Computed values

According to HSE06, YNiGe (P4/nmm, no. 129) has a density of states within about 0.2 eV of the Fermi level of 0.597 states/eV per atom. At the SOGGA level, TaNbIn (I4mm, no. 107) shows a density of states within about 0.2 eV of the Fermi level of 0.748 states/eV per atom and a mean Fermi velocity of 3.644 10⁵ m/s. According to r²SCAN+D3(BJ), VMoS4 (Pm) has a density of states within about 0.2 eV of the Fermi level of 0.457 states/eV per atom. At the PBEsol level, CaTi$_{2}$Pt$_{2}$ (I4/mmm, no. 139) (in the CaZr$_{2}$Pt$_{2}$ lattice) shows a density of states within about 0.2 eV of the Fermi level of 0.690 states/eV per atom. At the HSE06 level, Mn$_{2}$CoSn (F$\bar{4}$3m, no. 216) shows a density of states within about 0.2 eV of the Fermi level of 0.318 states/eV per atom, a spin polarisation near the Fermi level of -20.12 % and a largest spin moment on one atom of 4.031 μB. At the PBEsol level, AgCuAl (Fmmm, no. 69) shows a density of states within about 0.2 eV of the Fermi level of 0.330 states/eV per atom, a Drude plasma energy (mean over directions) of 7.161 eV and a resistivity times mean free path, ρλ (mean over directions) of 9.670 10⁻¹⁶ Ω m². At the WC level, TaRhCo (P6$_{3}$/mmc, no. 194) ((0001)-plane biaxial strain: +1.5%) shows a density of states within about 0.2 eV of the Fermi level of 0.978 states/eV per atom. According to r²SCAN+SOC, Ta$_{2}$PdSi$_{2}$ (Immm, no. 71) has a density of states within about 0.2 eV of the Fermi level of 0.237 states/eV per atom. According to SOGGA, FeCoS$_{2}$ (P$\bar{4}$m2, no. 115) has a density of states within about 0.2 eV of the Fermi level of 0.407 states/eV per atom and a mean Fermi velocity of 3.907 10⁵ m/s. According to BEEF-vdW, rubidium (Rb) (I4/mmm, no. 139) has a density of states within about 0.2 eV of the Fermi level of 0.908 states/eV per atom, a mean Fermi velocity of 7.412 10⁵ m/s and an energy relative to the bcc structure of -0.030 meV/atom. According to LDA, Ba$_{2}$ZrNbO$_{6}$ (Fm$\bar{3}$m, no. 225) has a density of states within about 0.2 eV of the Fermi level of 0.205 states/eV per atom, a shear modulus (Hill average) of 96.65 GPa, a Young's modulus (Hill average) of 247.3 GPa, an elastic constant C11 of 368.3 GPa, an elastic constant C12 of 95.85 GPa and an elastic constant C44 of 76.60 GPa. At the r²SCAN+SOC level, Al$_{4}$N$_{3}$As (Pmm2, no. 25) (in the Ga$_{4}$N$_{3}$As lattice) shows a density of states within about 0.2 eV of the Fermi level of 0.086 states/eV per atom. At the LDA+SOC level, D019 WCo$_{3}$ (P6$_{3}$/mmc, no. 194) (ε_[0001] = -2%, uniaxial) shows a density of states within about 0.2 eV of the Fermi level of 0.942 states/eV per atom, a largest spin moment on one atom of 0.171 μB and a largest orbital moment on one atom, in size of 0.007 μB. At the HSE06 level, Ru (R-3m) shows a density of states within about 0.2 eV of the Fermi level of 0.669 states/eV per atom and a mean Fermi velocity of 6.713 10⁵ m/s. According to HSE12s+SOC, Sc$_{3}$NiGa$_{2}$Al$_{3}$ (P$\bar{6}$2m, no. 189) has a density of states within about 0.2 eV of the Fermi level of 0.233 states/eV per atom. At the LDA level, PdAu$_{3}$ (I4/mmm, no. 139) shows a density of states within about 0.2 eV of the Fermi level of 0.321 states/eV per atom and a mean Fermi velocity of 9.354 10⁵ m/s.